Q: What does r²SCAN give for titanium borate (TiBO₃) (C2/c)?
A: The formation energy is -2.86 eV per atom.

Q: What does r2SCAN+U give for Gd₂NiMnO₆ (P2₁/c)?
A: The formation energy is -2.81 eV per atom.

Q: What does r2SCAN+rVV10 give for LaVS₄ (P2₁/c)?
A: The formation energy is -1.51 eV per atom.

Q: What does r2SCAN+rVV10 give for La₃GaP₄ (R3m)?
A: The formation energy is -1.30 eV per atom.

Q: What does r²SCAN give for TiIn₂C (I4/mmm)?
A: The formation energy is -0.34 eV per atom.

Q: What does r²SCAN give for Ba₄IrO₆(O₂) (P3₁21)?
A: The formation energy is -2.22 eV per atom.

Task: estimate the r²SCAN result for MgInZrN₃ (Imm2).
Answer: formation energy -1.00 eV per atom

Experimentally, WTe2 (Pmn21) has a formation enthalpy of -38 kJ/mol (single crystal, 298.15 K, fluorine combustion calorimetry).
Task: estimate the r2SCAN+rVV10 result for WTe2 (Pmn21).
Answer: formation energy -0.12 eV per atom

Q: What does r²SCAN give for Mn₃Co₄Ga₅ (P2/m)?
A: The formation energy is -0.19 eV per atom.

Task: estimate the r²SCAN result for Au₂Hf₂O₅ (Pmn2₁).
Answer: formation energy -2.47 eV per atom

Q: What does r²SCAN give for HoTi3Sn (Pmma)?
A: The formation energy is -0.36 eV per atom.

Q: What does r2SCAN+rVV10 give for Na₄MgWO₆ (P-1)?
A: The formation energy is -2.34 eV per atom.